First-principles data

Calculations on an unsupported 2-cation-layer Hf$_{0.5}$Zr$_{0.5}$O$_{2}$ (001) slab cleaved from the monoclinic P21/c phase (clean surfaces, Hf and Zr occupying alternate lattice planes) with r2SCAN+rVV10 (remark: not checked against measurements; it may have no barrier to the lower form; only metastable) yield a surface energy σ (mean of both faces) of 2.12 J/m2, an energy measured from that of the bulk P21/c monoclinic structure of 1761.4 meV per cation, a ΔE above the lowest-energy configuration found for the same film of 377 meV per cation and an abs. face-to-face vacuum-level offset of 0.10 eV. Calculations on an isolated slab with 6 metal-atom layers built from bulk ferroelectric Pca21 ZrO$_{2}$ in the (110) orientation (polar axis [001], no adsorbates) with one-shot HSE06 on r2SCAN+rVV10 orbitals and geometries (remark: not checked against measurements) yield a surface energy σ (mean of both faces) of 1.52 J/m2, an energy measured from that of the bulk P21/c monoclinic structure of 648.5 meV per cation and a parent-crystal ΔE vs. bulk monoclinic (P21/c) of 62.4 meV per cation. Calculations on a (110) slab of RhSi (rhodium monosilicide) (space group Pnma) (outer planes as cut: Si/Si/Rh/Rh at depths of 0.0/0.4/0.8/0.9 Å, axes: 5.6 × 3.1 × 6.4 Å) with optB88-vdW//rev-vdW-DF2 (remark: not checked against measurements) yield a surface energy σ (at mid-range chemical potentials) of 1.88 J/m2. With r2SCAN+rVV10, we obtain for a free-standing TiO$_{2}$(100) thin film (rutile, P42/mnm, 6 cation layers) (2×2 supercell, 3 H$_{2}$O adsorbed on each surface per 54 Å² cell) (remark: this method missed its lab check) a surface energy σ (mean of both faces, relative to the crystal and free H2O at 0 K) of 0.05 J/m2 and an adsorption energy per H$_{2}$O relative to the bare film (negative if favorable) of -1.257 eV. With PBEsol on r2SCAN+rVV10 geometries, we obtain for an unsupported 8-cation-layer HfO$_{2}$ (-101) slab cleaved from the monoclinic P21/c phase (1 O adsorbed as peroxide per 35 Å² cell on each surface) (remark: not checked against measurements) a surface energy σ (mean of both faces, relative to the crystal and free O2 at 0 K) of 1.49 J/m2, an E$_{form}$ from bulk monoclinic P21/c and free molecular O$_{2}$ at 0 K of 402.3 meV per cation, a chemisorption energy per O from O$_{2}$ as a peroxo species on the bare film (negative when favoured) of -0.019 eV and an abs. face-to-face vacuum-level offset of 0.00 eV. With r2SCAN on r2SCAN+rVV10 geometries, we obtain for a Pbcn SnO$_{2}$ (100) slab model (α-PbO$_{2}$ prototype, 6 cation layers, no substrate) (2 adsorbed HF per face per 30 Å² surface unit cell, indices based on a 4.7 × 5.7 × 5.2 Å unit cell) (remark: not checked against measurements) a surface energy σ (mean of both faces, relative to the crystal and free HF at 0 K) of -0.67 J/m2, a total energy minus the energies of bulk rutile (P42/mnm) and isolated HF at 0 K of -157.5 meV per cation, an energy of the parent bulk crystal relative to bulk rutile (P42/mnm) of 50.4 meV per cation and an adsorption energy per HF relative to the bare film (negative if favorable) of -2.417 eV. Calculations on the (1 1 -2 11) surface plane of Ru (ruthenium metal) (space group P6$_{3}$/mmc) (non-reconstructed, misoriented from the (0001) plane) with GGA-PBEsol (remark: not checked against measurements) yield a surface energy σ of 3.46 J/m2. Calculations on a (100) slab of TiSi (titanium monosilicide) (space group Pnma) (outer planes as cut: Ti/Ti/Si/Si at depths of 0.0/1.0/1.8/2.4 Å, axes: 6.5 × 3.6 × 5.0 Å) with RPBE//rev-vdW-DF2 (remark: not checked against measurements) yield a surface energy σ (at mid-range chemical potentials) of 3.10 J/m2. With r2SCAN+rVV10, we obtain for a (-201)-oriented freestanding β-Ga$_{2}$O$_{3}$ (C2/m) film 6 cation layers thick (Miller indices referred to a 12.2 × 3.0 × 5.8 Å cell, 2×1 surface cell, 4 HF adsorbed per 45 Å² cell on each surface) (remark: not checked against measurements) a surface energy σ (mean of both faces, relative to the crystal and free HF at 0 K) of -0.91 J/m2, an energy relative to the bulk β (C2/m) phase and free HF at 0 K of -213.0 meV per cation and an adsorption energy per HF relative to the bare film (negative if favorable) of -1.543 eV. Calculations on a (201) slab of CoSi (cobalt monosilicide) (space group P2$_{1}$3) (outer planes as cut: Si/Si/Si/Co at depths of 0.0/0.4/0.6/0.8 Å) with RPBE//rev-vdW-DF2 (remark: not checked against measurements) yield a surface energy σ (at mid-range chemical potentials) of 1.81 J/m2. Calculations on a (523) slab of Mo (molybdenum) (space group Im-3m) (non-reconstructed, misoriented from the (211) plane) with LDA on rescaled PBEsol geometries (remark: not checked against measurements) yield a surface energy σ of 3.46 J/m2. Experimentally, Mo (Im-3m) has a mean surface energy of 1.96 J/m² (solid-vapor, at the melting point). Calculations on the (100) surface of NiSi (space group Pnma) (outer planes as cut: Si/Si/Ni/Ni at depths of 0.0/0.7/1.6/1.7 Å, axes: 5.2 × 3.4 × 5.6 Å) with RPBE//rev-vdW-DF2 (remark: not checked against measurements) yield a surface energy σ (at mid-range chemical potentials) of 1.97 J/m2. With PBEsol on r2SCAN+rVV10 geometries, we obtain for a free-standing (0001) film of 5 cation layers cut from layered hexagonal (P63/mmc) AlN (indexed on a 3.3 × 3.3 × 4.1 Å cell, bare) (remark: not checked against measurements) a surface energy σ (mean of both faces) of 0.96 J/m2, a total energy minus that of bulk wurtzite (B4, P63mc) of 407.3 meV per cation, an energy of the crystal that it was cut from relative to the bulk wurtzite (P63mc) phase of 183.6 meV per cation and an abs. face-to-face vacuum-level offset of 0.00 eV. Calculations on free-standing α-Al$_{2}$O$_{3}$ in the corundum structure (R-3c, (11-20) slab, thickness = 6 cation layers) (2 adsorbed HF per face per 36 Å² surface unit cell, indices based on a 4.8 × 4.8 × 13.0 Å unit cell) with r2SCAN+rVV10 (remark: not checked against measurements) yield a surface energy σ (mean of both faces, relative to the crystal and free HF at 0 K) of 0.07 J/m2, an excess energy over the bulk corundum-type α phase (space group R-3c) and isolated HF at 0 K of 12.5 meV per cation and an adsorption energy per HF relative to the bare film (negative if favorable) of -2.735 eV. Calculations on a free-standing (11-20) film of 16 cation layers cut from wurtzite (P63mc) GaN (bare) with LDA on r2SCAN+rVV10 geometries (remark: not checked against measurements) yield a surface energy σ (mean of both faces) of 2.04 J/m2, a total energy minus that of bulk wurtzite (B4, P63mc) of 227.4 meV per cation and an abs. face-to-face vacuum-level offset of 0.00 eV. Calculations on a (01-14) slab of Co (cobalt metal) (space group P6$_{3}$/mmc) (non-reconstructed, misoriented from the (0001) plane) with GGA-PBEsol (remark: not checked against measurements) yield a surface energy σ of 2.95 J/m2. Experiment gives Co (phase not stated) a mean surface energy of 2.282 J/m² (high temperature, printed temperature unit doubtful).